| compound | space group | case | theory | remark | ideal strength in uniaxial strain (first peak of the true stress) [GPa] | engineering tensile strain at the peak stress [%] | ratio of the ideal strength to the longitudinal modulus |
|---|---|---|---|---|---|---|---|
| Co | P63/mmc | in uniaxial strain normal to (11-20), lateral lattice held | DFT (PBEsol) | not checked against measurements; the functionals may not fail in the same way; in PBEsol an instability sets in before the peak | 34.7 | 54 | 0.083 |